1. molybdenite (MoS2) (P63/mmc, No. 194), holes in the valence band: HSE06 + SOC 600 K Seebeck coefficient when doped to 1e+18 carriers per cubic centimeter 536 uV/K, 600 K Seebeck coefficient when doped to 1e+19 carriers per cubic centimeter 340 uV/K, 600 K Seebeck coefficient when doped to 1e+20 carriers per cubic centimeter 160 uV/K, 600 K Seebeck coefficient when doped to 1e+21 carriers per cubic centimeter 48 uV/K
2. Bi1 O6 Te1 Y1 (P-31c, No. 163), holes in the valence band: HSE06 + SOC 600 K Seebeck coefficient when doped to 1e+18 carriers per cubic centimeter 521 uV/K, 600 K Seebeck coefficient when doped to 1e+19 carriers per cubic centimeter 326 uV/K, 600 K Seebeck coefficient when doped to 1e+20 carriers per cubic centimeter 159 uV/K, 600 K Seebeck coefficient when doped to 1e+21 carriers per cubic centimeter 79 uV/K
3. K1 Pr1 Te2 (R-3m, No. 166), holes in the valence band: r²SCAN + SOC 600 K Seebeck coefficient when doped to 1e+18 carriers per cubic centimeter 511 uV/K, 600 K Seebeck coefficient when doped to 1e+19 carriers per cubic centimeter 317 uV/K, 600 K Seebeck coefficient when doped to 1e+20 carriers per cubic centimeter 153 uV/K, 600 K Seebeck coefficient when doped to 1e+21 carriers per cubic centimeter 57 uV/K
4. ScInTe3 (Cmc21), electrons: HSE06 + SOC 600 K Seebeck coefficient when doped to 1e+18 carriers per cubic centimeter -610 uV/K, 600 K Seebeck coefficient when doped to 1e+19 carriers per cubic centimeter -412 uV/K, 600 K Seebeck coefficient when doped to 1e+20 carriers per cubic centimeter -216 uV/K, 600 K Seebeck coefficient when doped to 1e+21 carriers per cubic centimeter -59 uV/K
5. Ag2 Ga1 In1 O4 (P-3m1, No. 164), electron carriers: HSE06 + SOC 600 K Seebeck coefficient when doped to 1e+18 carriers per cubic centimeter -446 uV/K, 600 K Seebeck coefficient when doped to 1e+19 carriers per cubic centimeter -252 uV/K, 600 K Seebeck coefficient when doped to 1e+20 carriers per cubic centimeter -95 uV/K
6. NaMgAs (P4/nmm), electrons: r²SCAN + SOC 600 K Seebeck coefficient when doped to 1e+18 carriers per cubic centimeter -362 uV/K, 600 K Seebeck coefficient when doped to 1e+19 carriers per cubic centimeter -180 uV/K, 600 K Seebeck coefficient when doped to 1e+20 carriers per cubic centimeter -89 uV/K
7. Ba5 F1 Sb3 (I4/mcm, No. 140), electron carriers: r²SCAN + SOC (remark: The undoped crystal's own electrons and holes change the coefficient by 10 μV/K or more up to 10¹⁸ per cm³ at 900 K, and the second set's often at heavier doping and lower temperature too. Those values hang on the gap, and on giving electrons and holes the same relaxation time. r2SCAN usually makes a gap too narrow. HSE06 gives these bands a gap of 0.95 eV) 600 K Seebeck coefficient when doped to 1e+18 carriers per cubic centimeter -582 uV/K, 600 K Seebeck coefficient when doped to 1e+19 carriers per cubic centimeter -389 uV/K, 600 K Seebeck coefficient when doped to 1e+20 carriers per cubic centimeter -217 uV/K, 600 K Seebeck coefficient when doped to 1e+21 carriers per cubic centimeter -67 uV/K
8. C6 Cs2 Fe1 Mg1 N6 (Fm-3m, No. 225), electron carriers: r²SCAN + SOC 600 K Seebeck coefficient when doped to 1e+18 carriers per cubic centimeter -824 uV/K, 600 K Seebeck coefficient when doped to 1e+19 carriers per cubic centimeter -626 uV/K, 600 K Seebeck coefficient when doped to 1e+20 carriers per cubic centimeter -429 uV/K, 600 K Seebeck coefficient when doped to 1e+21 carriers per cubic centimeter -237 uV/K
9. C1 Cd1 F1 K1 O3 (P-6c2, No. 188), holes in the valence band: r²SCAN + SOC (remark: The holes are so heavy that they may hop rather than move in bands, which the calculation assumes) 600 K Seebeck coefficient when doped to 1e+18 carriers per cubic centimeter 860 uV/K, 600 K Seebeck coefficient when doped to 1e+19 carriers per cubic centimeter 661 uV/K, 600 K Seebeck coefficient when doped to 1e+20 carriers per cubic centimeter 462 uV/K, 600 K Seebeck coefficient when doped to 1e+21 carriers per cubic centimeter 262 uV/K
10. claudetite II (As2O3) (P21/c, No. 14), holes in the valence band: HSE06 + SOC 600 K Seebeck coefficient when doped to 1e+18 carriers per cubic centimeter 642 uV/K, 600 K Seebeck coefficient when doped to 1e+19 carriers per cubic centimeter 444 uV/K, 600 K Seebeck coefficient when doped to 1e+20 carriers per cubic centimeter 251 uV/K, 600 K Seebeck coefficient when doped to 1e+21 carriers per cubic centimeter 88 uV/K
11. Ga2 S3 (R-3m, No. 166), electron carriers: HSE06 + SOC 600 K Seebeck coefficient when doped to 1e+18 carriers per cubic centimeter -526 uV/K, 600 K Seebeck coefficient when doped to 1e+19 carriers per cubic centimeter -330 uV/K, 600 K Seebeck coefficient when doped to 1e+20 carriers per cubic centimeter -152 uV/K, 600 K Seebeck coefficient when doped to 1e+21 carriers per cubic centimeter -50 uV/K
12. Ag3 Ga3 Se8 Si1 (P-4, No. 81), holes in the valence band: r²SCAN + SOC 600 K Seebeck coefficient when doped to 1e+18 carriers per cubic centimeter 706 uV/K, 600 K Seebeck coefficient when doped to 1e+19 carriers per cubic centimeter 508 uV/K, 600 K Seebeck coefficient when doped to 1e+20 carriers per cubic centimeter 310 uV/K, 600 K Seebeck coefficient when doped to 1e+21 carriers per cubic centimeter 118 uV/K
13. Ca1 Mo1 O6 Sr2 (Pmmn, No. 59), holes in the valence band: HSE06 + SOC 600 K Seebeck coefficient when doped to 1e+18 carriers per cubic centimeter 744 uV/K, 600 K Seebeck coefficient when doped to 1e+19 carriers per cubic centimeter 546 uV/K, 600 K Seebeck coefficient when doped to 1e+20 carriers per cubic centimeter 350 uV/K, 600 K Seebeck coefficient when doped to 1e+21 carriers per cubic centimeter 171 uV/K
14. Pt4 Sb4 Ti3 (I-42m, No. 121), electron carriers: r²SCAN + SOC (remark: The undoped crystal's own electrons and holes change the coefficient by 10 μV/K or more up to 10¹⁹ per cm³ at 900 K, and the second set's often at heavier doping and lower temperature too. Those values hang on the gap, and on giving electrons and holes the same relaxation time. HSE06 gives these bands a gap of 1.37 eV) 600 K Seebeck coefficient when doped to 1e+18 carriers per cubic centimeter -634 uV/K, 600 K Seebeck coefficient when doped to 1e+19 carriers per cubic centimeter -442 uV/K, 600 K Seebeck coefficient when doped to 1e+20 carriers per cubic centimeter -259 uV/K, 600 K Seebeck coefficient when doped to 1e+21 carriers per cubic centimeter -130 uV/K
15. stannite Cu2MgSnS4, electron carriers: r²SCAN + SOC (remark: The undoped crystal's own electrons and holes change the coefficient by 10 μV/K or more up to 10¹⁸ per cm³ at 900 K, and the second set's often at heavier doping and lower temperature too. Those values hang on the gap, and on giving electrons and holes the same relaxation time. r2SCAN usually makes a gap too narrow. HSE06 gives these bands a gap of 1.47 eV) 600 K Seebeck coefficient when doped to 1e+18 carriers per cubic centimeter -368 uV/K, 600 K Seebeck coefficient when doped to 1e+19 carriers per cubic centimeter -189 uV/K, 600 K Seebeck coefficient when doped to 1e+20 carriers per cubic centimeter -73 uV/K
16. CuBe2GaSe4 (I-42m), holes: r²SCAN + SOC 600 K Seebeck coefficient when doped to 1e+18 carriers per cubic centimeter 657 uV/K, 600 K Seebeck coefficient when doped to 1e+19 carriers per cubic centimeter 461 uV/K, 600 K Seebeck coefficient when doped to 1e+20 carriers per cubic centimeter 275 uV/K, 600 K Seebeck coefficient when doped to 1e+21 carriers per cubic centimeter 131 uV/K
17. B4 Hf1 Ir3 (P63/m, No. 176), holes in the valence band: r²SCAN + SOC (remark: The undoped crystal's own electrons and holes change the coefficient by 10 μV/K or more up to 10²¹ per cm³ at 300 K, up to 10²¹ at 600 K and up to 10²¹ at 900 K, and the second set's often at heavier doping and lower temperature too. Those values, of which some even have their sign reversed, hang on the overlap, and on giving electrons and holes the same relaxation time. r2SCAN can close a real gap. HSE06 gives these bands no gap) 600 K Seebeck coefficient when doped to 1e+18 carriers per cubic centimeter 2 uV/K, 600 K Seebeck coefficient when doped to 1e+19 carriers per cubic centimeter 1 uV/K, 600 K Seebeck coefficient when doped to 1e+20 carriers per cubic centimeter 1 uV/K, 600 K Seebeck coefficient when doped to 1e+21 carriers per cubic centimeter -8 uV/K
18. Ba2 Ga1 In1 S5 (Cmc21, No. 36), holes in the valence band: HSE06 + SOC 600 K Seebeck coefficient when doped to 1e+18 carriers per cubic centimeter 659 uV/K, 600 K Seebeck coefficient when doped to 1e+19 carriers per cubic centimeter 462 uV/K, 600 K Seebeck coefficient when doped to 1e+20 carriers per cubic centimeter 271 uV/K, 600 K Seebeck coefficient when doped to 1e+21 carriers per cubic centimeter 115 uV/K
19. CdZn3Se4 (P-43m), holes: HSE06 + SOC 600 K Seebeck coefficient when doped to 1e+18 carriers per cubic centimeter 609 uV/K, 600 K Seebeck coefficient when doped to 1e+19 carriers per cubic centimeter 412 uV/K, 600 K Seebeck coefficient when doped to 1e+20 carriers per cubic centimeter 223 uV/K, 600 K Seebeck coefficient when doped to 1e+21 carriers per cubic centimeter 89 uV/K
20. Bi2 Sr3 (R-3, No. 148), holes in the valence band: r²SCAN + SOC (remark: The undoped crystal's own electrons and holes change the coefficient by 10 μV/K or more up to 10¹⁸ per cm³ at 300 K, up to 10¹⁹ at 600 K and up to 10¹⁹ at 900 K, and the second set's often at heavier doping and lower temperature too. Those values hang on the gap, and on giving electrons and holes the same relaxation time. r2SCAN usually makes a gap too narrow. HSE06 gives these bands a gap of 0.25 eV) 600 K Seebeck coefficient when doped to 1e+18 carriers per cubic centimeter 110 uV/K, 600 K Seebeck coefficient when doped to 1e+19 carriers per cubic centimeter 201 uV/K, 600 K Seebeck coefficient when doped to 1e+20 carriers per cubic centimeter 91 uV/K
21. Ag2 S1 (Cmcm, No. 63), electron carriers: HSE06 + SOC 600 K Seebeck coefficient when doped to 1e+18 carriers per cubic centimeter -502 uV/K, 600 K Seebeck coefficient when doped to 1e+19 carriers per cubic centimeter -308 uV/K, 600 K Seebeck coefficient when doped to 1e+20 carriers per cubic centimeter -142 uV/K, 600 K Seebeck coefficient when doped to 1e+21 carriers per cubic centimeter -73 uV/K
22. Bi2 Pd4 Sb2 Zr3 (I-42m, No. 121), electron carriers: r²SCAN + SOC (remark: The undoped crystal's own electrons and holes change the coefficient by 10 μV/K or more up to 10¹⁸ per cm³ at 600 K and up to 10¹⁹ at 900 K, and the second set's often at heavier doping and lower temperature too. Those values hang on the gap, and on giving electrons and holes the same relaxation time. HSE06 gives these bands a gap of 0.58 eV) 600 K Seebeck coefficient when doped to 1e+18 carriers per cubic centimeter -346 uV/K, 600 K Seebeck coefficient when doped to 1e+19 carriers per cubic centimeter -329 uV/K, 600 K Seebeck coefficient when doped to 1e+20 carriers per cubic centimeter -194 uV/K, 600 K Seebeck coefficient when doped to 1e+21 carriers per cubic centimeter -106 uV/K
23. Ag4 Se4 Ti1 (I-42m, No. 121), holes in the valence band: r²SCAN + SOC (remark: The undoped crystal's own electrons and holes change the coefficient by 10 μV/K or more up to 10¹⁸ per cm³ at 900 K, and the second set's often at heavier doping and lower temperature too. Those values hang on the gap, and on giving electrons and holes the same relaxation time. r2SCAN usually makes a gap too narrow. HSE06 gives these bands a gap of 1.92 eV) 600 K Seebeck coefficient when doped to 1e+18 carriers per cubic centimeter 687 uV/K, 600 K Seebeck coefficient when doped to 1e+19 carriers per cubic centimeter 489 uV/K, 600 K Seebeck coefficient when doped to 1e+20 carriers per cubic centimeter 293 uV/K, 600 K Seebeck coefficient when doped to 1e+21 carriers per cubic centimeter 125 uV/K
24. MgSn2O5 (Cmcm), electrons: HSE06 + SOC 600 K Seebeck coefficient when doped to 1e+18 carriers per cubic centimeter -430 uV/K, 600 K Seebeck coefficient when doped to 1e+19 carriers per cubic centimeter -238 uV/K, 600 K Seebeck coefficient when doped to 1e+20 carriers per cubic centimeter -83 uV/K
25. B1 Ca3 O3 P1 (P63/mmc, No. 194), electron carriers: r²SCAN + SOC 600 K Seebeck coefficient when doped to 1e+18 carriers per cubic centimeter -716 uV/K, 600 K Seebeck coefficient when doped to 1e+19 carriers per cubic centimeter -518 uV/K, 600 K Seebeck coefficient when doped to 1e+20 carriers per cubic centimeter -323 uV/K, 600 K Seebeck coefficient when doped to 1e+21 carriers per cubic centimeter -149 uV/K
26. Ba2MgMoO6 (Fm-3m), holes: HSE06 + SOC 600 K Seebeck coefficient when doped to 1e+18 carriers per cubic centimeter 824 uV/K, 600 K Seebeck coefficient when doped to 1e+19 carriers per cubic centimeter 625 uV/K, 600 K Seebeck coefficient when doped to 1e+20 carriers per cubic centimeter 427 uV/K, 600 K Seebeck coefficient when doped to 1e+21 carriers per cubic centimeter 231 uV/K
27. Ca1 H1 K3 O8 P2 (C2/m, No. 12), electron carriers: HSE06 + SOC 600 K Seebeck coefficient when doped to 1e+18 carriers per cubic centimeter -497 uV/K, 600 K Seebeck coefficient when doped to 1e+19 carriers per cubic centimeter -301 uV/K, 600 K Seebeck coefficient when doped to 1e+20 carriers per cubic centimeter -126 uV/K
28. Ba2 F2 O9 Ti4 (C2/m, No. 12), holes in the valence band: HSE06 + SOC (remark: The holes are so heavy that they may hop rather than move in bands, which the calculation assumes) 600 K Seebeck coefficient when doped to 1e+18 carriers per cubic centimeter 826 uV/K, 600 K Seebeck coefficient when doped to 1e+19 carriers per cubic centimeter 627 uV/K, 600 K Seebeck coefficient when doped to 1e+20 carriers per cubic centimeter 429 uV/K, 600 K Seebeck coefficient when doped to 1e+21 carriers per cubic centimeter 228 uV/K
29. Bi1 Lu1 O2 (R-3m, No. 166), holes in the valence band: r²SCAN + SOC (remark: The undoped crystal's own electrons and holes change the coefficient by 10 μV/K or more up to 10²¹ per cm³ at 300 K, up to 10²¹ at 600 K and up to 10²¹ at 900 K, and the second set's often at heavier doping and lower temperature too. Those values, of which some even have their sign reversed, hang on the overlap, and on giving electrons and holes the same relaxation time. r2SCAN can close a real gap. HSE06 gives these bands no gap) 600 K Seebeck coefficient when doped to 1e+18 carriers per cubic centimeter -2 uV/K, 600 K Seebeck coefficient when doped to 1e+19 carriers per cubic centimeter -2 uV/K, 600 K Seebeck coefficient when doped to 1e+20 carriers per cubic centimeter -2 uV/K, 600 K Seebeck coefficient when doped to 1e+21 carriers per cubic centimeter -2 uV/K
30. Au1 Cd1 Sb1 (F-43m, No. 216), holes in the valence band: HSE06 + SOC 600 K Seebeck coefficient when doped to 1e+18 carriers per cubic centimeter 6 uV/K, 600 K Seebeck coefficient when doped to 1e+19 carriers per cubic centimeter 6 uV/K, 600 K Seebeck coefficient when doped to 1e+20 carriers per cubic centimeter 6 uV/K, 600 K Seebeck coefficient when doped to 1e+21 carriers per cubic centimeter 7 uV/K
31. InSiSe3 (P-31m), holes: HSE06 + SOC 600 K Seebeck coefficient when doped to 1e+18 carriers per cubic centimeter 699 uV/K, 600 K Seebeck coefficient when doped to 1e+19 carriers per cubic centimeter 501 uV/K, 600 K Seebeck coefficient when doped to 1e+20 carriers per cubic centimeter 304 uV/K, 600 K Seebeck coefficient when doped to 1e+21 carriers per cubic centimeter 124 uV/K
32. Bi2Te3 (R3m), holes: r²SCAN + SOC (remark: The undoped crystal's own electrons and holes change the coefficient by 10 μV/K or more up to 10¹⁸ per cm³ at 300 K, up to 10²⁰ at 600 K and up to 10²⁰ at 900 K, and the second set's often at heavier doping and lower temperature too. Those values, of which some even have their sign reversed, hang on the gap, and on giving electrons and holes the same relaxation time. r2SCAN usually makes a gap too narrow. HSE06 gives these bands a gap of 0.25 eV) 600 K Seebeck coefficient when doped to 1e+18 carriers per cubic centimeter -66 uV/K, 600 K Seebeck coefficient when doped to 1e+19 carriers per cubic centimeter 75 uV/K, 600 K Seebeck coefficient when doped to 1e+20 carriers per cubic centimeter 256 uV/K, 600 K Seebeck coefficient when doped to 1e+21 carriers per cubic centimeter 127 uV/K